- PbCuSiP3 (Cm, no. 8): r²SCAN formation energy 0.0 eV per atom
- Pt6PdRuGe4 (Pm, no. 6): PBEsol formation energy -0.4 eV per atom
- ScPt5Sb (P4/mmm): r²SCAN formation energy -0.8 eV per atom
- NbNaS2 (P-6m2, no. 187): r²SCAN formation energy -1.4 eV per atom